tetragonal AgMgRbTe2 (#119) / r²SCAN / D_calc 4.868 g/cc / average nearest-neighbor distance 3.062 Å / a 4.546 Å / unit-cell edge length c 15.61 Å / ⟨d_NN⟩ (Rb site, 8-fold coordination) 3.879 Å
monoclinic WVCN (#6) / r²SCAN (remark: doubtful) / electron-phonon resistivity at 300 K 20 μΩ·cm
In2Ga5As7 (I-4m2) / r²SCAN / formation energy from the elements -0.4 eV per atom
cubic AlNiAs (#216), in the unit cell of NiAlP / r²SCAN / net magnetic moment μ 0.0 μB/atom
tetragonal Mg2SrH6 (#123), at p = 4 GPa / N12 / softest optical mode frequency at q = 0 (negative if unstable) 178.4 cm⁻¹ / mean clamped-ion dielectric constant 3.704 / n_∞ (orientational average) 1.925 / double refraction (n_e − n_o) -0.133
orthorhombic ZnAgCoSc (#44) / r²SCAN / density of states within about 0.4 eV of the Fermi energy 0.444 states/eV per atom / spin polarization near the Fermi level 12.83 % / highest Gamma-point phonon wavenumber of the calculated cell 252.7 cm⁻¹ / maximum spin magnetic moment on a single atom 1.611 μB
hexagonal Mo3N (#182) / LDA / density of states within about 0.2 eV of the Fermi energy 0.671 states/eV per atom
orthorhombic Be3CdS3Se (#25) / PBEsol+D3(BJ)-ATM / softest optical mode frequency at q = 0 (negative if unstable) 66.35 cm⁻¹ / mean clamped-ion dielectric constant 5.954 / n_∞ (orientational average) 2.440